Zr$_2$Pb (I4/mcm) | DFT-LDA | calculated band gap 0.00 eV
VTaSi (I4/mmm) | PET-OMAD-S (machine-learned potential) | volume 15.3 Å³ per atom